Computed values

At the ωB97M-V//ωB97X-D3(BJ) level, the gas-phase dissociation SiCl(OEt)⁺ → SiCl + OEt⁺ (rearranged) (remark: not checked against measurements) shows a dissociation energy D_0 of 2.07 eV.

At the ωB97M-V//ωB97X-D3(BJ) level, the gas-phase dissociation Ta(tBu)F4⁺ → Ta(tBu)F3⁺ (rearranged) + F (remark: not checked against measurements) shows a dissociation energy D_0 of 3.86 eV.